DFT results

At the r2SCAN+rVV10 level, CdGa4Sb4S (Cm) shows a bulk modulus of 56 GPa.
At the r2SCAN meta-GGA level, Nd$_2$CoAl$_4$Ge$_2$ (I4/mmm, No. 139) shows a V/N of 19 Å^3/atom.
According to r2SCAN meta-GGA, DySc$_2$Bi (Cmcm, No. 63) has a modulus of rigidity of 40 GPa and an E-modulus of 100 GPa.
According to Boltzmann equation in the hybrid HSE06, CoCrO4 (Cmcm) (remark: without scattering by spins) has a ratio of κ$_L$ along the most conductive direction to that along the least conductive at 300 K (Boltzmann transport, HSE06) of 1.58, a min. principal κ$_L$ (300 K, BTE, HSE06) of 5.12 W/m-K and an average lattice thermal conductivity at 300 K (HSE06) of 6.33 W/m-K.
According to r2SCAN+rVV10, the (11-21) surface of KCuSe (P63/mmc) has a surface energy γ of 0.5 J/m2.
According to r2SCAN meta-GGA, the (1 0 0) surface plane of HfZr$_4$N (C2/c, No. 15) has a surface energy γ of 2.0 J/m2.
According to r2SCAN meta-GGA, ThNiAl (P$\bar{6}$2m, No. 189) has an energy width of the hyperbolic regime of 0.00 eV, a C*$_{ab}$ of 4, a CIELAB L* of 79.9, a colour coordinate a* of 4, a b* of 0.0 and a minimum plasma energy over polarizations of 2.21 eV.
At the r2SCAN meta-GGA level, Mg3Ni2Ga (Fd-3m) shows a λ$_{ep}$⟨(ħω)²⟩ in r²SCAN, including any correction for spin–orbit coupling of 98 meV² and an ω$_{ln}$ of 19.9 meV.
According to r2SCAN meta-GGA, the (210) surface of NbCoSi (Pnma) (no spin) has a surface energy γ of 2.7 J/m2.
At the r2SCAN meta-GGA level, the (411) surface of Cd11In (I41/amd) (remark: perhaps lowered by a distortion) shows a surface energy γ of 0.5 J/m2.
According to r2SCAN meta-GGA, the (015) surface of TaMn2B4 (Immm) has a surface energy γ of 2.7 J/m2.
At the r2SCAN+rVV10 level, Ho$_{10}$Tl$_3$Bi$_3$ (P$\bar{6}$2m, No. 189) (remark: 4f moments left out; the magnetic order is undecided) shows a max. atomic moment of 0.08 μB, a saturation magnetization of 0.03 T, a magnitude of the spin polarisation of the Fermi-level density of states of 16 % and a min(E$_{non}$-FM) − E$_{FM}$ of 2 meV per magnetic atom.
At the r2SCAN meta-GGA level, LiBeAs (P4/nmm, No. 129) shows a lattice contribution to the thermal conductivity along a at 300 K (Boltzmann transport, r2SCAN functional) of 9.98 W/m-K, a lattice contribution to the thermal conductivity along b at 300 K (Boltzmann transport, r2SCAN meta-GGA) of 9.98 W/m-K, a phonon thermal conductivity along the c axis at 300 K from r2SCAN Boltzmann transport calculations of 4.65 W/m-K, a r2SCAN BTE mean free path Λ$_{50}$ at 50% thermal conductivity accumulation at 300 K of 17.9 nm, a lattice contribution to the thermal conductivity at 300 K (directional average, single isotope per element, r2SCAN + BTE) of 8.23 W/m-K and a 4ph scattering rate Γ$_{4ph}$ normalised by the total rate for heat-carrying modes at 300 K (BTE with r2SCAN force constants) of 9.4 %.
At the r2SCAN, of the electrons alone, at long wavelengths level, defect chalcopyrite HgIn$_2$Te$_4$ (I$\bar{4}$, No. 82) shows an optical anisotropy Δn of 0.030 and an index of refraction of 3.117.
At the r2SCAN meta-GGA level, the (0 1 0) surface plane of ZnBeGe$_2$N$_4$ (Pc, No. 7) shows a surface energy γ of 2.0 J/m2.
According to r2SCAN meta-GGA, scandium chromite (ScCrO$_3$) (R3c, No. 161) (temperature: 300) (remark: without scattering by spins) has a r2SCAN Boltzmann-transport lattice thermal conductivity κ$_l$ along the best-conducting direction at 300 K of 22.65 W/m-K, a lattice contribution to the thermal conductivity at 300 K (directional average, single isotope per element, r2SCAN + BTE) of 21.49 W/m-K, a lattice contribution to the thermal conductivity along a at 300 K (Boltzmann transport, r2SCAN functional) of 20.81 W/m-K, a lattice contribution to the thermal conductivity along b at 300 K (Boltzmann transport, r2SCAN meta-GGA) of 20.81 W/m-K and a phonon thermal conductivity along the c axis at 300 K from r2SCAN Boltzmann transport calculations of 22.65 W/m-K.
At the r2SCAN meta-GGA level, the (1 1 0) surface plane of AuCu3-type YbIn$_3$ shows a vacuum work function of 3.8 eV.
At the r2SCAN meta-GGA level, praseodymium oxysulfide (Pr$_2$O$_2$S) (P$\bar{3}$m1, No. 164) shows a V/N of 19 Å^3/atom.
According to a thermal average over PBEsol's bands (fitted to HSE06's), SrZn$_2$O$_3$ (Pmn2$_1$, No. 31) (carriers: electrons) has an electron conductivity effective mass (HSE06) of 0.330 m_0.
At the r2SCAN meta-GGA level, Ti$_3$N (R$\bar{3}$c, No. 167) shows an energy width of the hyperbolic regime of 0.00 eV, a C*$_{ab}$ of 6, a CIELAB L* of 78.1, a colour coordinate a* of -3, a b* of 5 and a minimum plasma energy over polarizations of 2.40 eV.
At the r2SCAN meta-GGA level, K$_2$LiBO$_3$ (C2, No. 5) shows a theoretical density of 2.53 g/cm³, an energy above the convex hull of competing phases of -13 meV/atom and a cohesive energy per atom of 4.80 eV/atom. Experiment gives it a density of 2.5 g/cm³ (single crystal, calculated from the measured cell, X-ray diffraction).
At the AMSET (on r2SCAN's bands) level, LiBa$_4$CuO$_4$(CO$_3$)$_2$ (I$\bar{4}$2m, No. 121) shows an electron mobility in the photodiode of 2.6 cm2/V·s and a mobility μ$_p$ of holes in the photodiode material of 1.9 cm2/V·s.
According to r2SCAN meta-GGA, wolframite-type scandium niobate has a theoretical density of 4.80 g/cm³, an energy above the convex hull of competing phases of -54 meV/atom and a cohesive energy per atom of 6.98 eV/atom.
According to r2SCAN+rVV10, MgCd$_3$S$_4$ (I$\bar{4}$2m, No. 121) has an E$_f$ of -1.0 eV/atom.
At the r2SCAN+U level, V$_5$O$_6$(BO$_3$) (Cmc2$_1$, No. 36) shows a magnetization M of 0.0 μB per atom.
At the HSE06 hybrid DFT level, CuAlSeS (I2$_1$2$_1$2$_1$, No. 24) shows an a-axis lattice thermal conductivity at 300 K (BTE, HSE06) of 4.97 W/m-K, a bb component of the lattice thermal conductivity tensor at 300 K (BTE with HSE06 force constants) of 4.60 W/m-K, a phonon thermal conductivity along c at 300 K from Boltzmann transport calculations with the HSE06 hybrid functional of 5.06 W/m-K, a phonon mean free path at which the normalized cumulative κ$_L$ reaches 0.5 (BTE with HSE06, T = 300 K) of 142.7 nm, a directionally averaged lattice thermal conductivity κ$_L$ of the isotopically pure crystal at 300 K from the HSE06 phonon BTE of 4.91 W/m-K and a 4ph share of the total scattering rate of heat-carrying phonons at 300 K (HSE06 phonon BTE) of 13.8 %.
At the r2SCAN meta-GGA level, TmTaB$_4$ (Pbam, No. 55) shows a theoretical density of 10.18 g/cm³, an energy above the convex hull of competing phases of 139 meV/atom and an electronic density of states at the Fermi level N(E$_F$) of 0.13 per eV per atom.
At the Boltzmann equation in the hybrid HSE06 level, In$_2$MoO$_6$ (P4$_2$/mnm, No. 136) shows a relative weight of the Wigner coherence term in κ$_{lat}$ at 300 K (BTE with the HSE06 hybrid functional) of 11.80 %, a ratio of κ$_L$ along the most conductive direction to that along the least conductive at 300 K (Boltzmann transport, HSE06) of 1.08, a min. principal κ$_L$ (300 K, BTE, HSE06) of 5.56 W/m-K, a mean relative phonon linewidth at 300 K (BTE, HSE06) of 4.58 %, a mean phonon thermal conductivity at 300 K from Boltzmann transport with the HSE06 hybrid functional of 5.86 W/m-K and an isotropically averaged κ$_{ph}$ for 20 nm grains at 300 K at the HSE06 level of 3.38 W/m-K.
At the r2SCAN+D4 level, the (10$\bar{1}$7) surface plane of platinum monoboride (PtB) (R$\bar{3}$m, No. 166) shows a vacuum work function of 4.2 eV.
According to r2SCAN, quasi-harmonic to first order, Y$_3$PbC (Pm$\bar{3}$m, No. 221) has a r2SCAN-calculated average linear thermal expansivity at T = 300 K of 9.22 ppm/K, a mean linear CTE (300–1000 K, r2SCAN) of 10.0 ppm/K, a r2SCAN Grüneisen parameter γ at 300 K of 1.39 and an α$_V$ B$_T$ (300 K, r²SCAN) of 2.26 MPa/K.
At the Boltzmann equation in r2SCAN+rVV10, with Sn's mass set to 72.6 level, Sc$_2$SnTe$_4$ (C2/m, No. 12) (temperature: 300, mass of: Sn, mass: 72.6) shows a mean relative phonon linewidth at 300 K (BTE, r2SCAN, one element's mass changed) of 2.85 %, a relative coherence contribution to the lattice thermal conductivity at 300 K (BTE, r2SCAN, one element's mass changed) of 8.27 %, a four-phonon contribution to the total scattering rate of heat-carrying phonons at 300 K with one element's mass modified (BTE, r2SCAN) of 8.2 % and a Λ$_{50}$ at 300 K (phonon BTE, r2SCAN, mass of one element changed) of 13.4 nm.
At the HSE06+D3 level, HgZnS$_2$ (R3m, No. 160) shows a theoretical minimum direct energy gap of 1.49 eV, a theoretical E$_g$^SOC of 1.48 eV, a theoretical density of 6.25 g/cm³ and an energy above the convex hull of competing phases of 36 meV/atom.